Calculated properties

Formula, Case, Theory, Remark, Result
the reaction SiFI3* → SiFI2* + I* on Si-terminated NbSi2(10-12), -, rev-vdW-DF2, this method missed its lab check, "E_a from the adsorbed reactant 0.16 eV; transition-state level on the energy profile, with the gas-phase reactant as zero -0.60 eV"
reaction ZrI3* → ZrI2* + I* on Si-terminated ZrSi2(021) (axes c < a < b), -, rev-vdW-DF2, this method missed its lab check, E_a from the adsorbed reactant 0.43 eV
surface reaction CH3CH2OH_ads → CH2CH2OH_ads + H_ads on Mo(110) with 10.7 × 10¹⁴ cm⁻² of preadsorbed F, 1.12 nm² cell, r²SCAN+rVV10//rev-vdW-DF2, "the same calculation in rev-vdW-DF2 missed its lab check on clean surfaces' barriers; the layer has a lower arrangement that the search missed; the layer rearranges into a higher form than its reference, and a lower one may exist", "E_a from the adsorbed reactant 0.88 eV; activation barrier for the back reaction starting from separately adsorbed products 1.00 eV; ΔE_a,app (covered − clean), with gas-phase reference states 0.01 eV"
elementary step NH2NH* + * → NH2N* + H* on Ru(10-11), -, optB88-vdW//rev-vdW-DF2, the same calculation in rev-vdW-DF2 missed its lab check, E_a from the adsorbed reactant 1.33 eV
PtO(a) → Pt(a) + O(a) dissociation step on the Pt(111) facet, -, rev-vdW-DF2, "this method missed its lab check; the barrier may be far too high, as the path may not begin at the reactant's lowest pose", E_a from the adsorbed reactant 0.83 eV
reaction Ti(CH3CH(CH3)O)2* → Ti(CH3CH(CH3)O)(CH3C(CH3)O)* + H* on Al-terminated γ-TiAl(110), -, rev-vdW-DF2, "this method missed its lab check; the barrier may be too low, as DFT didn't follow the whole path", E_a from the adsorbed reactant 0.89 eV
elementary step Ir(CH2CHCH2)2* + * → Ir(CH2CHCH2)(CH2CCH2)* + H* on Ir(211), -, optB88-vdW//rev-vdW-DF2, the same calculation in rev-vdW-DF2 missed its lab check, E_a from the adsorbed reactant 0.66 eV
reaction CH3C(O)CHC(CH2)O* → CH3C(CH)O* + CH2CO* on Si-terminated MnP-type RhSi(011) (axes b < a < c), -, RPBE//rev-vdW-DF2, -, E_a from the adsorbed reactant 1.23 eV
reaction Co(tmeda)(C2H4)Cl* → Co(tmeda)Cl* + C2H4* on Al/Co-terminated CoAl(110), tmeda: tetramethylethylenediamine, r²SCAN+rVV10//rev-vdW-DF2, "the same calculation in rev-vdW-DF2 missed its lab check; the energy of spin polarization is rev-vdW-DF2's; a pose with a barely broken bond is lower; may be too high, as its change with spin is borrowed; the slab's lower magnetic state isn't used", E_a from the adsorbed reactant 0.55 eV
the reaction CNH* → NH* + C* on Al/Rh-terminated RhAl(110), -, RPBE//rev-vdW-DF2, -, E_a from the adsorbed reactant 2.25 eV
reaction Mo(N(CH3)2)3N* → Mo(N(CH3)2)2N* + N(CH3)2* on Mo/N-terminated β-Mo2N(001), -, r²SCAN+rVV10//rev-vdW-DF2, the same calculation in rev-vdW-DF2 missed its lab check, E_a from the adsorbed reactant 0.70 eV
CH3CH* → CH2CH* + H* on Co/Si-terminated CoSi(100), -, RPBE//rev-vdW-DF2, -, E_a from the adsorbed reactant 0.30 eV
the reaction Pt(CH2CHCH2)* → Pt(CH2CHCH)* + H* on Si-terminated PtSi(011) (axes b < a < c), -, RPBE//rev-vdW-DF2, "the barrier may be too low, as DFT didn't follow the whole path", E_a from the adsorbed reactant 1.07 eV
elementary step AlHCl2* + * → AlCl2* + H* on Ni(111), -, r²SCAN+rVV10//rev-vdW-DF2, the same calculation in rev-vdW-DF2 missed its lab check; the saddle is mainly another motion than the bond's breaking, "E_a from the adsorbed reactant 0.16 eV; transition-state level on the energy profile, with the gas-phase reactant as zero -1.97 eV"
the reaction CH3C(CH)(CH3)NH2* → CH3C(C)(CH3)NH2* + H* on Co(0001), -, RPBE//rev-vdW-DF2, -, E_a from the adsorbed reactant 0.38 eV
the reaction Ru(EtCp)2* → Ru(cyclo[C(CHCH3)CHCHCHCH])(EtCp)* + H* on Ru/Si-terminated CsCl-type RuSi(110), -, rev-vdW-DF2, this method missed its lab check, "E_a from the adsorbed reactant 0.84 eV; transition-state level on the energy profile, with the gas-phase reactant as zero -0.07 eV"
the reaction SiBr2Cl2* → SiBr2Cl* + Cl* on Si-terminated tetragonal MoSi2(112), -, rev-vdW-DF2, this method missed its lab check, "E_a from the adsorbed reactant 0.67 eV; transition-state level on the energy profile, with the gas-phase reactant as zero 0.18 eV"
CHNH* → CNH* + H* on Si/Ti-terminated Ti5Si3(0001), -, r²SCAN+rVV10//rev-vdW-DF2, "the same calculation in rev-vdW-DF2 missed its lab check; run without spin, with rev-vdW-DF2's change with spin added; the program warned about an electronic state; the barrier may be too low, as DFT didn't follow the whole path", E_a from the adsorbed reactant 1.14 eV
surface reaction CHCHCHCCO_ads → CHCHCH_ads + CCO_ads over Cu(111), -, RPBE//rev-vdW-DF2, -, E_a from the adsorbed reactant 0.80 eV
elementary step CCHCHCHCCHCH2CO* + * → CCHCHCHCCCH2CO* + H* on Rh(211), -, RPBE//rev-vdW-DF2, -, E_a from the adsorbed reactant 0.67 eV
the reaction Al(N(CH3)2)Cl2* → AlCl2* + N(CH3)2* on Al/Sc-terminated Al3Sc(111), -, RPBE//rev-vdW-DF2, -, "E_a from the adsorbed reactant 0.94 eV; transition-state level on the energy profile, with the gas-phase reactant as zero 0.12 eV"
*Ta(C2H5)(CH3)3Cl → *Ta(C2H4)(CH3)3Cl + *H on Al3Ta(110) (Al-terminated), -, RPBE//rev-vdW-DF2, "the barrier may be far too high, as the path may not begin at the reactant's lowest pose; further bonds break past the saddle", E_a from the adsorbed reactant 0.88 eV
dissociation of adsorbed SiCl2F2 into SiClF2* and Cl* on Si-terminated t-WSi2(112) (tetragonal), -, rev-vdW-DF2, this method missed its lab check; the saddle is mainly another motion than the bond's breaking, "E_a from the adsorbed reactant 0.39 eV; transition-state level on the energy profile, with the gas-phase reactant as zero 0.06 eV"
"SiF2I2_ad → SiF2I_ad + I_ad on δ-Ni2Si (100) (Ni-terminated, axes b < a < c)", -, RPBE//rev-vdW-DF2, -, "E_a from the adsorbed reactant 0.34 eV; transition-state level on the energy profile, with the gas-phase reactant as zero -0.10 eV"